First-principles data

r²SCAN+U gives KCoO₂ (I4̄, No. 82) a net magnetic moment μ of 0.00 μB/atom.

r²SCAN+U gives MgWMoO4 (Ima2) a net magnetic moment μ of 0.00 μB/atom.

r²SCAN+rVV10 predicts that NaTl₄O₂I (C2/c, No. 15) has a net magnetic moment μ of 0.00 μB/atom.

HSE06+D3 predicts that V₂O₃F (Imma, No. 74) has a net magnetic moment μ of 0.50 μB/atom.

r²SCAN+rVV10 predicts that delafossite SmCuO₂ (remark: 4f moments left out) has a net magnetic moment μ of 0.00 μB/atom.

DFT-PBE gives Ta₅Cu₄Si₄ (I4/m, No. 87) a net magnetic moment μ of 0.00 μB/atom.

DFT-PBE predicts that GdMgTl (P6₃/mmc, No. 194) has a net magnetic moment μ of 2.45 μB/atom.

DFT-PBE gives WO3 (Fd-3m) a net magnetic moment μ of 0.00 μB/atom.